Computed values

AgIn0.5As0.5Se2 (R-3m), random alloy by r2SCAN meta-GGA => enthalpy of formation -0.29 eV per atom
Cu2CdSnTe4 (I-42m) by r2SCAN+rVV10 => enthalpy of formation -0.24 eV per atom
AgInTeS (No. 122), statistically disordered mixed crystal by r2SCAN+rVV10 => enthalpy of formation -0.42 eV per atom
Cr2GaN (No. 194) by r2SCAN meta-GGA => enthalpy of formation -0.46 eV per atom
chalcopyrite AlCuSe2 by r2SCAN meta-GGA => enthalpy of formation -0.75 eV per atom
C5Ta2Zr4 (No. 12) by r2SCAN meta-GGA => enthalpy of formation -0.92 eV per atom
N2WY (No. 62) by r2SCAN meta-GGA => enthalpy of formation -1.26 eV per atom
V3Ge0.5As0.5 (No. 223), statistically disordered mixed crystal by r2SCAN meta-GGA => enthalpy of formation -0.46 eV per atom
La4O22Si4V5 (No. 12) by r2SCAN meta-GGA => enthalpy of formation -3.19 eV per atom
Ni0.25Pd0.75Ge (Pnma), random alloy by r2SCAN meta-GGA => enthalpy of formation -0.36 eV per atom
Ba2F6V (No. 14) by r2SCAN+U => enthalpy of formation -3.77 eV per atom
CuLa2O4 (No. 64) by r2SCAN meta-GGA => enthalpy of formation -2.85 eV per atom
Co2Mn0.75Ta0.25Al (No. 225), statistically disordered mixed crystal by r2SCAN meta-GGA => enthalpy of formation -0.40 eV per atom
BP0.369As0.631 (F-43m), random alloy by r2SCAN meta-GGA => enthalpy of formation -0.23 eV per atom
In2IrO6 (No. 136) by r2SCAN meta-GGA => enthalpy of formation -1.28 eV per atom
SrHfxSn1−xO3 (x = 0.25) (No. 140), statistically disordered mixed crystal by r2SCAN meta-GGA (remark: The cell didn't keep the structure that is given, since the atoms of one kind of site moved 0.32 Å together, so its values are those of a distorted form) => enthalpy of formation -2.78 eV per atom
BaIr2P2 (I4/mmm) by r2SCAN meta-GGA => enthalpy of formation -0.98 eV per atom
ordered ZnTe0.8Se0.2 (No. 156) by r2SCAN+rVV10 => enthalpy of formation -0.57 eV per atom
BaSe2 (No. 141) by r2SCAN+rVV10 => enthalpy of formation -1.58 eV per atom
VxMo1−xP4 (x = 0.5) (No. 15), statistically disordered mixed crystal by r2SCAN meta-GGA => enthalpy of formation -0.42 eV per atom
BaF2Fe2O7P2 (No. 59) by r2SCAN+U => enthalpy of formation -2.68 eV per atom
Pt3In0.75Zr0.25 (Pm-3m), random alloy by r2SCAN meta-GGA => enthalpy of formation -0.62 eV per atom
Nb1.5Sb0.5O5 (C2/c), random alloy by r2SCAN meta-GGA => enthalpy of formation -2.53 eV per atom
CuFMnO3 (No. 74) by r2SCAN meta-GGA => enthalpy of formation -1.49 eV per atom